Calculations on Bi4OSe4Te [Cm] with PBE+D3(BJ) yield a density of 7.621 g/cm³, a mean distance to the nearest neighbour of 2.739 Å, a lattice constant a of 19.89 Å, a lattice constant b of 4.076 Å, a lattice constant c of 7.022 Å and a β of the conventional cell of 97.47 °.

With rev-vdW-DF2, we obtain for ZrSiCSn [P3m1] a density of 5.773 g/cm³, a mean distance to the nearest neighbour of 2.335 Å, a lattice constant a of 3.226 Å, a lattice constant c of 23.94 Å and a mean distance from the Zr site to its first shell of neighbours of 3.108 Å.

Calculations on Ge5C3 [Pm] with GGA-PBEsol yield a density of 5.837 g/cm³, a mean distance to the nearest neighbour of 2.039 Å, a lattice constant a of 5.639 Å, a lattice constant b of 3.353 Å, a lattice constant c of 6.007 Å and a β of the conventional cell of 90.15 °.

Calculations on cubic strontium titanium trioxide [Pm-3m] ((001) plane strained biaxially by +2%) with GGA-PBEsol yield a density of 5.008 g/cm³, a mean distance to the nearest neighbour of 2.119 Å, a shortest distance from Ti to its first shell of neighbours of 1.926 Å, a longest distance from Ti to its first shell of neighbours of 1.987 Å and a strain normal to the (001) plane of -1.108 %. Measurements on unstrained SrTiO3 (isometric, Pm-3m) find a density of 5.13 g/cm³ (single crystal).